{"compound": "B-O bond-breaking reaction of water with the borosilicate glass model BF2-OSi(OH)3 in aqueous solution (aided by H3PO4)", "system": "associative pathway, 3 additional explicit waters, etchant concentration 1 mol/L", "method": "LC-ωPBE-D3(BJ)/SMD//B3LYP-D4", "remark": "this method missed its lab check", "Gibbs free energy at 25 °C of adduct intermediate Int1 referenced to the infinitely separated reactants [kJ mol⁻¹]": -32.4}